## TeAsCl in P3m1
LDA results
hole effective mass m_h* harmonically averaged over directions: 0.753 mₑ